At the rev-vdW-DF2 level, C2H9N5S7 (space group #2) shows an electron effective mass of 3.04 electron masses.

At the DFT-PBEsol level, AgY5Se8 (space group #82) shows an electron effective mass of 0.72 electron masses.

According to DFT-HSE06, SnIrMnTi (space group #216) has an electron effective mass of 3.50 electron masses.

At the TASK level, CuAgPb2S2F2 (space group #115) shows an electron effective mass of 0.93 electron masses.

At the DFT-HSE06 level, NaK2P (space group #194) shows an electron effective mass of 0.17 electron masses.

According to SCAN+rVV10, GaAlSc2N4 (space group #6) (pressure: 10 GPa) has an electron effective mass of 0.62 electron masses.

According to AM05, Ga5In2P7 (space group #160) has an electron effective mass of 0.18 electron masses.

At the MS-PBEl level, Sn2Ba7Li2P12O40 (space group #2) shows an electron effective mass of 3.19 electron masses.

At the DFT-PBEsol level, Ac2SH4 (space group #166) shows an electron effective mass of 0.58 electron masses.

At the BEEF-vdW level, Na3Ba3As2Bi (space group #189) (pressure: 3 GPa) shows an electron effective mass of 0.23 electron masses.

At the DFT-r2SCAN level, AlRh2Nb2Sb (space group #122) (remark: doubtful) shows an electron effective mass of 0.20 electron masses.

According to LAK, MgSn2O3 (space group #31) (+2% biaxial strain parallel to (001)) (remark: doubtful) has an electron effective mass of 0.47 electron masses.